Calculated properties

Sc2Zr3Sb3 (P63/mcm) by r2SCAN meta-GGA (remark: the magnetic order is undecided) → maximum local magnetic moment 0.33 μ_B, μ_0M 0.00 T, magnitude of the spin polarization at the Fermi level 0.00 %, energy by which FM order is favored over the best competing order -1.9 meV per magnetic atom
ilmenite FeTiO3 by r2SCAN meta-GGA → maximum local magnetic moment 3.51 μ_B, μ_0M 0.91 T, energy by which FM order is favored over the best competing order 24 meV per magnetic atom; vs experiment: ordered moment = 4 μB (ilmenite, for Fe)
CuNi3O4 (I4/mcm) by r²SCANh → maximum local magnetic moment 1.66 μ_B, μ_0M 0.00 T, energy by which FM order is favored over the best competing order -91 meV per magnetic atom
SrLaMn2Sn2 (P4mm) by r2SCAN meta-GGA → maximum local magnetic moment 4.17 μ_B, μ_0M 0.00 T, magnitude of the spin polarization at the Fermi level 0.00 %, energy by which FM order is favored over the best competing order -102 meV per magnetic atom
Sc6Co5Cu3Sn6 (P3m1) by r2SCAN meta-GGA → maximum local magnetic moment 1.36 μ_B, μ_0M 0.00 T, magnitude of the spin polarization at the Fermi level 0.00 %
Li2NiGeO4 (P4122) by r2SCAN meta-GGA → maximum local magnetic moment 1.62 μ_B, μ_0M 0.00 T, energy by which FM order is favored over the best competing order -4 meV per magnetic atom
CoRhIrS4 (Imma) by r²SCAN+rVV10 → maximum local magnetic moment 2.09 μ_B, μ_0M 0.00 T, energy by which FM order is favored over the best competing order -101 meV per magnetic atom
CsK4Ba (P-3m1) by r2SCAN meta-GGA → maximum local magnetic moment 0.13 μ_B, μ_0M 0.00 T, magnitude of the spin polarization at the Fermi level 0.00 %
Ba3WC3 (P63) by r2SCAN meta-GGA (remark: the magnetic order is undecided) → maximum local magnetic moment 0.17 μ_B, μ_0M 0.00 T, energy by which FM order is favored over the best competing order -1 meV per magnetic atom
La2CuFeO6 (R-3) by HSE06 hybrid DFT → maximum local magnetic moment 3.86 μ_B, μ_0M 0.30 T
SnWMo2O8 (P-1) by r2SCAN meta-GGA → maximum local magnetic moment 0.55 μ_B, μ_0M 0.00 T, energy by which FM order is favored over the best competing order -23 meV per magnetic atom
Mn3Fe4Co8Ga (P4/mmm) by r2SCAN meta-GGA → maximum local magnetic moment 3.24 μ_B, μ_0M 2.07 T, magnitude of the spin polarization at the Fermi level 7 %, energy by which FM order is favored over the best competing order 68 meV per magnetic atom
MgNbO3 (R3c) by r2SCAN meta-GGA → maximum local magnetic moment 0.50 μ_B, μ_0M 0.21 T, magnitude of the spin polarization at the Fermi level 100 %, energy by which FM order is favored over the best competing order 47 meV per magnetic atom
Co5Be3GeSi (P4/nmm) by r2SCAN meta-GGA (remark: the magnetic order is undecided) → maximum local magnetic moment 0.48 μ_B, μ_0M 0.01 T, magnitude of the spin polarization at the Fermi level 6 %, energy by which FM order is favored over the best competing order -1 meV per magnetic atom
Nb2V4O9 (Pbcn) by r²SCAN+U → maximum local magnetic moment 2.06 μ_B, μ_0M 0.00 T, energy by which FM order is favored over the best competing order -240 meV per magnetic atom
Y3Cu3O8 (P21) by r2SCAN meta-GGA → maximum local magnetic moment 0.52 μ_B, μ_0M 0.00 T
RbCrVO3F3 (P3) by r²SCAN+U (remark: the magnetic order is undecided) → maximum local magnetic moment 2.38 μ_B, μ_0M 0.25 T, energy by which FM order is favored over the best competing order 0.0 meV per magnetic atom
MnRuAl2 (Fm-3m) by r2SCAN meta-GGA (remark: the magnetic order is undecided) → maximum local magnetic moment 3.40 μ_B, μ_0M 0.72 T, magnitude of the spin polarization at the Fermi level 18 %, energy by which FM order is favored over the best competing order 3 meV per magnetic atom
TiPdAs (P-62m) by r²SCAN+rVV10 → maximum local magnetic moment 0.77 μ_B, μ_0M 0.00 T, magnitude of the spin polarization at the Fermi level 0.00 %, energy by which FM order is favored over the best competing order -30.6 meV per magnetic atom
Ca3GaO (Pm-3m) by r2SCAN meta-GGA → maximum local magnetic moment 0.22 μ_B, μ_0M 0.00 T, magnitude of the spin polarization at the Fermi level 0.00 %, energy by which FM order is favored over the best competing order -12.4 meV per magnetic atom
Ba6SrBi3F8 (P4/mmm) by r²SCAN+rVV10 → maximum local magnetic moment 0.28 μ_B, μ_0M 0.00 T
VW6O12 (P1) by r2SCAN meta-GGA → maximum local magnetic moment 1.99 μ_B, μ_0M 0.00 T, energy by which FM order is favored over the best competing order -4 meV per magnetic atom
ZnCoMn5N7 (Cm) by r2SCAN meta-GGA → maximum local magnetic moment 3.35 μ_B, μ_0M 0.00 T, magnitude of the spin polarization at the Fermi level 0.00 %, energy by which FM order is favored over the best competing order -61 meV per magnetic atom
Nd2Mn2O7 (P21) by r²SCAN+U (remark: 4f moments left out; the magnetic order is undecided) → maximum local magnetic moment 2.58 μ_B, μ_0M 0.54 T, energy by which FM order is favored over the best competing order 1 meV per magnetic atom